First-principles data

TaSiC2 (Pmm2); rev-vdW-DF2; mean atomic volume: 11.6 Å3/atom
Co2WHf3Ge3 (Amm2); DFT-HSE06; mean atomic volume: 15.6 Å3/atom
Cu8PtCo2 (C2/m); DFT-r2SCAN; mean atomic volume: 11.9 Å3/atom
CoNi4Sc (F-43m); DFT-r2SCAN; mean atomic volume: 12.3 Å3/atom